DFT results

the reaction cyclo[CCHCHCHCH]* + O* → cyclo[CCCHCHCH]* + OH* on Rh(211)
functional: RPBE//rev-vdW-DF2
remark: not checked against measurements
ΔE of reaction with adsorbates at infinite separation: 0.17 eV

B in the Σ = 5 (210) symmetric tilt boundary of fcc Ir, tilt axis [001], interstitial, 3.03 solute atoms/nm²
functional: r2SCAN + Landauer transport
remark: this method missed its lab check on pure metals' clean boundaries; may not be converged
Δγ$_{GB}$ (specific resistance change from the clean GB): 0.016 fΩ m²
area-normalized resistance: 0.471 fΩ m²
average electron reflection coefficient: 49.1 %
G/A (Landauer): 1.043 ×10¹⁵ S/m²

B-segregated Ru(0001)/3C-SiC(111) coincidence interface, Si-terminated, one solute per 0.76 nm² of interface, lattice-matched at 4:3 surface cells with a 30° twist, mismatch strain of 1.4% and 1.4% taken up by SiC
functional: DFT-r2SCAN
remark: this method missed its lab check; an idealized interface, with no sites tried inside the SiC; a lower, rearranged form isn't counted; includes a transfer of charge that parted faces wouldn't have
effect of solute on work of separation, per solute atom, Rice-Wang (positive = cohesion-enhancing, negative = embrittling), SiC-side fracture surface carrying the solute: -0.10 eV
change in interfacial work of separation ΔW$_{sep}$ per area, solute on the SiC side after fracture: -0.02 J/m2

Ta_B defect in a freestanding h-BN monolayer
functional: rev-vdW-DF2
remark: the conduction band edge is a weakly bound state; such values missed their lab check
trap depth E$_c$ − E$_t$ (+2/+1): 6.07 eV
trap depth E$_c$ − E$_t$ (+1/0): 2.58 eV

MoCl$_5$/Cu(111), clean surface, molecularly adsorbed at 1.14 per nm²
functional: rev-vdW-DF2
length of the shortest adsorbate-to-surface Mo-Cu bond: 2.60 Å

SiClF$_3$* on the Si-terminated RhSi(011) surface (MnP structure type, axes b < a < c)
functional: r2SCAN+rVV10//rev-vdW-DF2
remark: the same calculation in rev-vdW-DF2 missed its lab check on binding energies
harmonic Gibbs free energy of adsorption at 10 Pa and 200 °C: 0.78 eV
harmonic Gibbs free energy of adsorption at 10 Pa and 300 °C: 1.01 eV
harmonic Gibbs free energy of adsorption at 10 Pa and 400 °C: 1.23 eV

NTa (space group P-6m2, No. 187), WC-type crystal, [11-2-3] shear loading on (11-22), cell otherwise free to relax
functional: RPBE
remark: the same calculation in r2SCAN missed its lab check
theoretical strength in shear τ$_{th}$ (first local maximum of the Cauchy stress): 45.7 GPa

fluorinated β-Ga$_2$O$_3$(010) with 11.6 F/nm², ligand transfer F* + Ga(CH3)3 → CH3* + GaF(CH3)2, which hands CH3 to a top Ga atom (originally bonded to 3 F and 2 O), 1.37 nm² slab cell
functional: ωB97M-V//r2SCAN+rVV10
remark: not checked against measurements; a ligand has nearly transferred in the adsorbed state; the surface is metastable, as it has a lower form
adsorption energy of the unreacted molecule (negative = exothermic): -1.28 eV

Si$_{0.5}$Ge$_{0.5}$(100) with Si–OH and Ge–H on every dimer, alternating sides along the dimer row, surface O atom (bonded to Si, and to Hf of the adsorbate; level with the adsorbate-free surface's top heavy atom) beside the adsorbed product of the step O-H* + Hf(NMe2)4 → O-Hf(NMe2)3* + HNMe2, at a coverage of 0.82/nm²
functional: HSE06 ΔSCF on r2SCAN+rVV10 geometries
remark: its lab check passed, but had no case like this; one random arrangement of the alloy; the product may have lower forms
E$_B$(O 1s) (adsorbate-free surface E$_{vac}$ = 0, calibrated to one experimental line): 534.85 eV

C$_2$H$_4$NO$_2$⁻ binding to [Ag(H$_2$O)$_4$]⁺ in water to give [Ag(C$_2$H$_4$NO$_2$)(H$_2$O)$_2$] with release of 2 H$_2$O, ligand, in any protonation state: glycinate
functional: PBE0-D3(BJ)/SMD//B3LYP-D4 with 12 explicit outer waters
remark: the same calculation in ωB97M-V/SMD missed its lab check; the method's mean absolute error on like measurements is 2.2 log units
decadic logarithm of the complexation constant at 25 °C: 3.4

Ge (space group Fd-3m, No. 227), [100] tensile deformation with full transverse and shear relaxation
functional: DFT-r2SCAN
Cauchy stress at 15% tensile strain: 14.0 GPa
Cauchy stress at 17.5% tensile strain: 15.4 GPa
Cauchy stress at 20% tensile strain: 16.5 GPa
Cauchy stress at 22.5% tensile strain: 17.4 GPa
Cauchy stress at 25% tensile strain: 18.1 GPa
Cauchy stress at 27.5% tensile strain: 18.0 GPa

free-standing HfO$_2$ slab (parent phase: polar orthorhombic Pca21, orientation: (111), cation layers: 3), polar axis along c, in-plane lattice parameters relaxed, areas refer to the as-cut cell, clean surfaces
functional: one-shot HSE06 on r2SCAN+rVV10 orbitals and geometries
remark: not checked against measurements; the k-mesh can miss a band edge
ionisation energy of the positively polarised face: 6.85 eV
IE of the P⁻ face: 8.24 eV
electron affinity E$_{vac}$ − E$_C$ on the side with positive bound polarization charge: 1.68 eV
electron affinity (negative polarization face): 3.07 eV
computed energy gap (counting any surface states): 5.17 eV

gas-phase dissociation GaMe2(O2CH) → GaMe(O2CH) + CH3
functional: PBE0-D3(BJ)//ωB97X-D3(BJ)
remark: not checked against measurements
bond dissociation energy at 0 K: 3.24 eV

HfO$_4$Zr (space group Pc, No. 7), $\mathrm{V_{Hf}}$–$\mathrm{H_{i}}$, polar orthorhombic phase, Hf and Zr in alternate (001) planes, charge -3, C1 symmetry, atom: the defect's H, with 1 O as neighbours
functional: DFT-r2SCAN
Einstein wavenumber ν̃_E in the stiffest direction with the remaining atoms held fixed: 3603 cm⁻¹
Einstein wavenumber along the intermediate principal axis (all other atoms fixed): 799 cm⁻¹
Einstein wavenumber along the softest principal axis (all other atoms fixed): 450 cm⁻¹

adsorbed N$_2$ on hydroxylated bixbyite-type Y$_2$O$_3$(111), 3.1 bridging OH/nm², molecularly adsorbed at 0.52 per nm²
functional: HSE06-D3//r2SCAN+rVV10
remark: not checked against measurements
adsorbate binding energy E$_b$ (more negative = stronger binding): -0.27 eV

cleavage of the Si–H bond in the SiGe cluster model SiH$_2$(GeH$_3$)–H by HF in aqueous solution, 3 additional explicit H₂O, etchant at 1 mol L⁻¹, associative reaction path
functional: LC-ωPBE-D3(BJ)/SMD//B3LYP-D4
remark: this method missed its lab check; the change with temperature is unreliable
per-bond log10 TST rate (rate in s⁻¹) for 1 M etchant at T = 80 °C: -0.7

4H-SiC (space group P63mc), Al on C's site, 4H polytype, hexagonal (h) C site, charge -1
functional: DFT-r2SCAN
nearest-neighbor Al–Si distance (3 Si atoms): 2.17 Å
longitudinal force constant Φ$_L$(Al–Si) for the 3 Si atoms nearest to Al: 17.8 eV/Å²
distance between Al and its 4th closest Si neighbour: 2.20 Å
spring constant along the line from aluminum to the 4th closest silicon atom: 15.9 eV/Å²

GaN(0001), with OH on three in four of the top Ga atoms and H2O on the rest, C atom (in C3H9Si; bonded to 3 H and Si; one of 3 alike) of the adsorbed product of the step O-H* + SiMe3(NMe2) → O-SiMe3* + HNMe2, coverage 0.95 per nm²
functional: r2SCAN on r2SCAN+rVV10 geometries
remark: the slab has an unscreened polarization field; the surface is metastable, as it has a lower form; the product may have lower forms
ground-state q$_{Bader}$(C): -0.74 e
final-state partial charge on C from Bader analysis, including the charge of the core hole: -1.40 e
adsorbate Bader electron gain in the core-hole state (overstates charge transfer): 0.09
spread of initial-state C 1s binding-energy shifts over like sites (maximum minus minimum): 0.34 eV

the gas-phase dissociative electron attachment e⁻ + CH2FBr → CH2Br⁻ + F
functional: PBE0-D3(BJ)//ωB97X-D3(BJ)
remark: not checked against measurements
thermodynamic threshold (T = 0 K): 3.84 eV

O-terminated TiN(111) with 1 ML O on the sites of the next N layer and H on 1/3 of the O atoms, reaction O-H* + AlMe3 → O-AlMe2* + CH4 (AlMe3 = trimethylaluminium), in-plane cell area 0.93 nm²
functional: optB88-vdW//r2SCAN+rVV10
remark: not checked against measurements
reaction energy to the adsorbed products, relative to the separated reactants: -2.31 eV
reaction energy between isolated reactants and isolated products: -2.06 eV
ΔE$_{rxn}$ (separated reactants → separated products, surface annealed): -2.44 eV
energy of desorption of the volatile product: 0.24 eV

bare C54-TiSi2(001), reaction Hf(NMe2)4 → C8H23HfN4* + H* (by C-H scission; Hf(NMe2)4 = tetrakis(dimethylamido)hafnium) at a full inhibitor layer of bis(dimethylamino)dimethylsilane (bound by SiMe2(NMe2)2 → SiC4H12N* + C2H6N*; 1.3 per nm²), 1.57 nm² cell, gas at 10 Pa
functional: transition-state theory on optB88-vdW//r2SCAN+rVV10
remark: not checked against measurements; the slab has a lower form; with estimated vibrations
activation energy of the reaction from the adsorbed state, from the local Arrhenius slope at 250 °C: 1.53 eV
log10(k/s⁻¹) from the adsorbed state at 250 °C: -6.7
lg of the reactive collision probability at the surface at 250 °C: -18.3

amorphous mixed oxide of indium, gallium and zinc in the atomic proportions 1:2:1, O atom (bonded to 2 Ga and 1 Zn; 3.47 Å from the defect) at an O vacancy holding one H (charge +1; as H on metal; the missing O was bonded to 3 Ga; nearest metals Ga at 1.7 Å, Ga at 2.7 Å, Zn at 3.2 Å, Ga at 3.3 Å and Zn at 3.5 Å)
functional: LAK on r2SCAN geometries
remark: such values missed their lab check; a learned potential made the glass
NQCC C_Q for ¹⁷O: 4.75 MHz

amorphous mixed oxide of indium, gallium and zinc in the atomic proportions 2:1:2, Ga atom (bonded to 5 O at 1.88 to 2.04 Å), defect-free, melt-quenched sample 1
functional: HSE06 on r2SCAN geometries
remark: such values missed their lab check; a learned potential made the glass
⁷¹Ga NMR quadrupolar coupling parameter C_Q: 14.0 MHz

NH2NH adsorbed on Ru(0001) precovered with 1.9 chd per nm², 1.59 nm² cell, chd: 1,3-cyclohexadiene
functional: rev-vdW-DF2
d(N_ads–Ru_surf), shortest: 2.12 Å
intra-adsorbate N–H bond length: 1.03 Å
length of the N–N bond in the adsorbed state: 1.45 Å